Simulation summary

Y4NiAl intermetallic (P2_1/m, monoclinic) was studied in r²SCAN, where its nickel electric field gradient (V_zz) equals 5.87 ×10²¹ V/m², its asymmetry parameter η of the Ni EFG tensor equals 0.72, its magnitude of e²qQ/h at the Ni site equals 23.0 MHz, its highest-frequency Ni NQR line equals 12.4 MHz, its aluminum electric field gradient (V_zz) equals 0.98 ×10²¹ V/m² and its asymmetry parameter η of the Al EFG tensor equals 0.74.
La2Ru2In intermetallic (Immm, orthorhombic) was studied in r²SCAN, where its ε′(633 nm) equals 1.9 and its imaginary relative permittivity (2nk) at 633 nm equals 22.
Within r²SCAN, Y2IrSn intermetallic (P2_1/m, monoclinic) is found to have an yttrium 4d occupation number per atom of 2.0, a centroid of the occupied Y 4d PDOS (E_F = 0) of -2.10 eV, an iridium 5d occupation number per atom of 8.1, a centroid of the occupied Ir 5d PDOS (E_F = 0) of -2.49 eV, a tin 5s occupation number per atom of 1.4 and a centroid of the occupied Sn 5s PDOS (E_F = 0) of -7.56 eV.
Co2Ni3Pt2 intermetallic (C2/m, monoclinic) was studied in r²SCAN, where its resistivity–mean free path product along the worst axis equals 11.1 ×10⁻¹⁶ Ω m² and its transport spin polarisation equals 44 %.
Within r2SCAN+rVV10, Y2SbSe (Pmmn, orthorhombic) is found to have an antimony electric field gradient (V_zz) of 0.98 ×10²¹ V/m², an asymmetry parameter η of the Sb EFG tensor of 0.72, a magnitude of e²qQ/h at the Sb site of 12.9 MHz, a highest-frequency Sb NQR line of 3.57 MHz, a selenium electric field gradient (V_zz) of -2.36 ×10²¹ V/m² and an asymmetry parameter η of the Se EFG tensor of 0.25.
Within HSE, barium tantalum nitride (Ba2TaN3) (Cmce, orthorhombic) is found to have a theoretical VBM–CBM gap of 2.88 eV.
strontium manganese niobium oxide (Sr2MnNbO6) (C2/c, monoclinic) was studied in r2SCAN+U, where its energy offset ΔE to the next same-spin valence band equals 0.65 eV.
Within r²SCAN, SrPtCu2 intermetallic (Pmmn, orthorhombic) is found to have an energy width ΔE of the hyperbolic window of 0.00 eV and a mean imaginary dielectric constant ε₂ due to interband transitions at wavelengths of 800 to 2500 nm of 29.
Within r²SCAN, PdAuBi intermetallic (Cmcm, orthorhombic) is found to have a volume-specific absorption cross-section σ_abs/V of a small sphere in H₂O (400–700 nm) of 13 μm²/μm³ and a volume-specific absorption cross-section σ_abs/V of a small sphere in H₂O (700–1350 nm) of 3.6 μm²/μm³.
Within r²SCAN, BaInF5 (Immm) is found to have an average electron effective mass of 0.63 m0.
C12H12CuN10O6 (P-1, triclinic) was studied in r2SCAN+rVV10, where its C24 equals -1.3 GPa, its C25 equals -1.7 GPa, its C26 equals 0.9 GPa, its C34 equals 3.2 GPa, its C35 equals 3.3 GPa and its C36 equals 0.2 GPa.
Within r2SCAN+rVV10, Y5Sb2P (Pnma, orthorhombic) is found to have a mean Bader basin volume V_Bader of Y of 19.2 Å^3, a mean Bader basin volume V_Bader of Sb of 40.5 Å^3 and a mean Bader basin volume V_Bader of P of 32.4 Å^3.